Calculated properties

Within r2SCAN, CuAg in P4/mmm is found to have a calculated band gap of 0.00 eV.
Within Meep, on r2SCAN+U with the gap of HSE06, Cu2CoO4 in C2/m is found to have a wire-grid extinction ratio at 248 nm of 9.1 dB and a wire-grid transmittance at 248 nm of 42 %.
Within HSE06, MgSc2Te4 in Fd-3m is found to have a calculated least direct gap of 1.13 eV.
Within Boltzmann equation in r2SCAN, with Ba's mass set to 56.4, Ba4ZrN4 in P-1 (temperature: 300, grain: 20, mass of: Ba, mass: 56.4) is found to have a mean lattice thermal conductivity in grains of 20 nm at 300 K by the Boltzmann equation in r2SCAN, with one element's mass changed of 1.09 W/(m K).
Measurements on Co2ZrSn (Fm-3m) find a saturation moment per atom of 0.378 μB (at 4.2 or 5 K). Heusler Co2ZrSn in Fm-3m was studied in r2SCAN, where its magnetic moment equals 0.50 μB/atom.
As measured, BaSi2 (Pnma) has a band gap of 1.3 eV. Within HSE06, orthorhombic BaSi2 is found to have a calculated band gap of 1.28 eV.
MgFeAl5 in P4/mmm was studied in r2SCAN, where its bulk modulus equals 84 GPa.
CaNdYBeO5 in Pna2_1 was studied in r2SCAN (remark: 4f moments left out), where its magnetic moment equals 0.00 μB/atom.
Within r2SCAN, Ba2RhAg in P6_3/mmc is found to have a resistivity at 300 K of a square wire 8 nm wide in r2SCAN, with any correction for spin-orbit coupling of 66.2 μΩ cm, a Drude lifetime of the electrons at 300 K in r2SCAN, with any correction for spin-orbit coupling of 49.4 fs, a phonon-limited resistivity at 77 K by Ziman's formula in r2SCAN, with any correction for spin-orbit coupling of 6.85 μΩ cm, a plasma energy in r2SCAN of 1.82 eV, a rise of the phonon-limited resistivity with temperature at 300 K in r2SCAN, with any correction for spin-orbit coupling of 0.340 % per K and a ratio of the highest to the lowest resistivity by direction in r2SCAN, with any correction for spin-orbit coupling of 1.62.
a Ca2SnGe2(201) slab in P4/mbm was studied in r2SCAN, where its work function equals 3.61 eV.
Within r2SCAN, a Nd2C2S(101) slab in C2/c is found to have a surface energy of 0.75 J/m2.
Within r2SCAN, NaEuIrH6 in F-43m is found to have a largest atomic moment of 6.75 μB, a magnetisation of 0.82 T and a lead of parallel spins over the best other order of 3 meV per magnetic atom.
Zn2WO4 in C2/c was studied in r2SCAN+U, where its share of the heat-carrying phonons' scattering that is by four-phonon collisions at 300 K by the Boltzmann equation in r2SCAN+U equals 23.4 %.
Within derived from displacements and Berry phases for the dielectric response (r2SCAN), MnZrO3 in R3c is found to have a mean frequency of the polar vibrations of 236 cm⁻¹.
Within r2SCAN, Ba2AgGa7 in P-4m2 is found to have a calculated band gap of 0.00 eV.
Within r2SCAN, Cu7Ge3 in C2/m is found to have a shear modulus of 36 GPa and a Young's modulus of 99 GPa.